Calculated properties

According to r2SCAN+D4, BaSrAl2Ga2O8 (P-3) has a maximum phonon frequency at Γ (simulation cell) of 912.6 cm^-1. According to DFT-HSE06, the vanadium rhenium phosphide VReP2 (No. 164) has a density of electronic states g(E) within roughly 0.2 eV on either side of the Fermi level of 0.385 states/eV per atom and a mean Fermi velocity ⟨vF⟩ of 5.584 10⁵ m/s. According to DFT (LDA), BrCs4IO (No. 107) (remark: doubtful: it includes the strain energy of another functional's geometry) has a formation energy of -1.63 eV/atom. According to SevenNet-0 (machine-learned potential), Nb2VAu intermetallic (No. 40) has a polycrystalline shear modulus in the Voigt-Reuss-Hill approximation of 34.49 GPa, a polycrystalline Young's modulus (Hill) of 97.27 GPa, a Poisson's ratio (Hill) of 0.410, a longitudinal wave velocity of the polycrystalline aggregate of 4.651 km s⁻¹, a polycrystalline shear wave velocity of 1.815 km s⁻¹ and a θD from elastic constants of 237.3 K.